{"formula": "MoPt2Si3", "sg": "Pmc21", "case": "Pd substituting for Pt (5-fold site), 25% Pd", "xc": "PBE", "D(E) averaged from about 0.4 eV below to about 0.4 eV above E_F [states/eV per atom]": 0.215}
{"formula": "HfNbO4", "sg": "P-4m2", "xc": "PBE", "remark": "doubtful", "D(E) averaged from about 0.4 eV below to about 0.4 eV above E_F [states/eV per atom]": 0.516}
{"formula": "Sc3NSe3", "sg": "P-62m", "case": "C substituting for N, 25% C", "xc": "SCAN", "D(E) averaged from about 0.4 eV below to about 0.4 eV above E_F [states/eV per atom]": 0.135}
{"formula": "hafnium aluminum nitride Hf4AlN3", "sg": "P63/mmc", "xc": "PBE+rVV10L", "D(E) averaged from about 0.4 eV below to about 0.4 eV above E_F [states/eV per atom]": 0.244}
{"formula": "NbCo3 intermetallic", "sg": "P4/mmm", "case": "ε_biaxial = -2%, strain plane (001)", "xc": "r2SCAN", "D(E) averaged from about 0.4 eV below to about 0.4 eV above E_F [states/eV per atom]": 0.883}
{"formula": "Ba2TiNbO6", "sg": "P4/mmm", "case": "neutral Ba vacancy, 30-atom cell", "xc": "r2SCAN", "remark": "doubtful: the average over energy may be far from the value at the Fermi level itself, and can even change the other way", "D(E) averaged from about 0.4 eV below to about 0.4 eV above E_F [states/eV per atom]": 0.140}
{"formula": "platinum silicide Pt2Si", "sg": "I4/mmm", "case": "As_Si, substituted fraction x = 1/8", "xc": "PBEsol", "D(E) averaged from about 0.4 eV below to about 0.4 eV above E_F [states/eV per atom]": 0.267}
{"formula": "HfMoSi", "sg": "Pnma", "case": "Al substituting for Si, 25% Al", "xc": "PBE", "D(E) averaged from about 0.4 eV below to about 0.4 eV above E_F [states/eV per atom]": 0.361}
{"formula": "SnPtSSe3", "sg": "P3m1", "case": "Sn_Se (q = 0) (site 3 of 3), calculated in a cell of 24 atoms", "xc": "r2SCAN", "D(E) averaged from about 0.4 eV below to about 0.4 eV above E_F [states/eV per atom]": 0.292}
{"formula": "molybdenum tantalum telluride MoTaTe4", "sg": "P-6m2", "case": "Mo_Ta (q = 0), calculated in a cell of 24 atoms", "xc": "rev-vdW-DF2", "remark": "doubtful: the cells may differ in a second way, such as a distortion that only some of them made, so their differences needn't come from the stated change", "D(E) averaged from about 0.4 eV below to about 0.4 eV above E_F [states/eV per atom]": 0.354}
{"formula": "LaIrGe", "sg": "I41md", "xc": "PBEsol", "D(E) averaged from about 0.4 eV below to about 0.4 eV above E_F [states/eV per atom]": 0.671}
{"formula": "lead germanide PbGe7", "sg": "P3m1", "xc": "PBEsol", "D(E) averaged from about 0.4 eV below to about 0.4 eV above E_F [states/eV per atom]": 0.143}
{"formula": "Si2CGe", "sg": "P3m1", "case": "Sn_Ge, substituted fraction x = 1/9", "xc": "LAK", "D(E) averaged from about 0.4 eV below to about 0.4 eV above E_F [states/eV per atom]": 0.179}
{"formula": "filled skutterudite LaFe4P12", "case": "As_P, substituted fraction x = 1/24", "xc": "LDA", "remark": "doubtful", "D(E) averaged from about 0.4 eV below to about 0.4 eV above E_F [states/eV per atom]": 0.302}
{"formula": "Mo3IrCuAl3 intermetallic", "sg": "P3m1", "case": "Cu_Al (q = 0) (next to 3 Al, 3 Cu, 1 Ir and 4 Mo), calculated in a cell of 32 atoms", "xc": "LDA", "D(E) averaged from about 0.4 eV below to about 0.4 eV above E_F [states/eV per atom]": 0.586}
{"formula": "Al2Cu", "sg": "P-3m1", "case": "neutral N interstitial, 27-atom cell", "xc": "r2SCAN", "D(E) averaged from about 0.4 eV below to about 0.4 eV above E_F [states/eV per atom]": 0.275}
{"formula": "PbSn intermetallic", "sg": "F-43m", "case": "V_Sn (q = 0), calculated in a cell of 32 atoms", "xc": "PBE", "remark": "doubtful", "D(E) averaged from about 0.4 eV below to about 0.4 eV above E_F [states/eV per atom]": 0.444}
{"formula": "gallium telluride GaTe", "sg": "P-3m1", "case": "Cd_Ga, substituted fraction x = 1/18", "xc": "PBE", "D(E) averaged from about 0.4 eV below to about 0.4 eV above E_F [states/eV per atom]": 0.302}
{"formula": "tantalum molybdenum nitride TaMoN2", "sg": "P-3m1", "case": "C_i (q = 0), calculated in a cell of 32 atoms", "xc": "PBE", "D(E) averaged from about 0.4 eV below to about 0.4 eV above E_F [states/eV per atom]": 0.409}
{"formula": "Li2CdSn intermetallic", "sg": "Fm-3m", "xc": "PBE", "remark": "doubtful", "D(E) averaged from about 0.4 eV below to about 0.4 eV above E_F [states/eV per atom]": 0.261}
{"formula": "CuAl2-type CrSb2(101)", "case": "film 8.5 angstroms in thickness", "xc": "PBEsol", "D(E) averaged from about 0.4 eV below to about 0.4 eV above E_F [states/eV per atom]": 0.829, "electron spin polarization in an energy window around E_F [%]": 21.25, "max. atomic spin moment m_s [μB]": 2.784}
{"formula": "lithium cadmium carbide LiCdC12", "sg": "P6/mmm", "case": "Hg_Cd, substituted fraction x = 1/4", "xc": "GFN1-xTB (tight binding)", "D(E) averaged from about 0.4 eV below to about 0.4 eV above E_F [states/eV per atom]": 0.111}
{"formula": "lead ruthenium oxide PbRuO3", "sg": "I4/mcm", "xc": "PBE", "D(E) averaged from about 0.4 eV below to about 0.4 eV above E_F [states/eV per atom]": 0.595, "electron spin polarization in an energy window around E_F [%]": -26.27, "max. atomic spin moment m_s [μB]": 0.963}
{"formula": "tantalum niobium hafnium carbide TaNb2HfC3", "sg": "R3m", "xc": "PBEsol", "D(E) averaged from about 0.4 eV below to about 0.4 eV above E_F [states/eV per atom]": 0.437}
{"formula": "Ta2Se3S2", "sg": "C2/m", "xc": "SCAN", "D(E) averaged from about 0.4 eV below to about 0.4 eV above E_F [states/eV per atom]": 0.228}
{"formula": "Ir6Pt intermetallic", "sg": "R-3m", "xc": "PBE", "D(E) averaged from about 0.4 eV below to about 0.4 eV above E_F [states/eV per atom]": 1.088}
{"formula": "TiPtS2Se2", "sg": "P-3m1", "xc": "vdW-DF-C09", "D(E) averaged from about 0.4 eV below to about 0.4 eV above E_F [states/eV per atom]": 0.212}
{"formula": "Si7C", "sg": "P-4m2", "xc": "GFN1-xTB (tight binding)", "D(E) averaged from about 0.4 eV below to about 0.4 eV above E_F [states/eV per atom]": 0.086}
{"formula": "Hf4CN3", "sg": "Pm-3m", "xc": "SCAN", "D(E) averaged from about 0.4 eV below to about 0.4 eV above E_F [states/eV per atom]": 0.269}
{"formula": "GaBSb2", "sg": "P3m1", "case": "Zn substituting for B (site 1 of 2), 1 in 18", "xc": "PBEsol", "D(E) averaged from about 0.4 eV below to about 0.4 eV above E_F [states/eV per atom]": 0.101}
{"formula": "silver tantalum sulfide AgTaS3", "sg": "Cmcm", "xc": "PBEsol", "D(E) averaged from about 0.4 eV below to about 0.4 eV above E_F [states/eV per atom]": 0.066}
{"formula": "Sr2Cu3O5", "sg": "Immm", "xc": "WC", "remark": "doubtful", "D(E) averaged from about 0.4 eV below to about 0.4 eV above E_F [states/eV per atom]": 0.423}